Within PBEsol, Mn6SSe2Te3 in Pm (remark: not the ground state) is found to have a bulk modulus of 33 GPa.
Ga2BP3 in Imm2 was studied in PBEsol, where its bulk modulus equals 104 GPa.
Within PET-OMAD-S+D3(BJ) (machine-learned potential), Ge1 O8 Si2 Sn1 in P2/m is found to have a bulk modulus of 256 GPa.
Within rVV10, C3 Ge1 Si1 in R3̄m is found to have a bulk modulus of 189 GPa.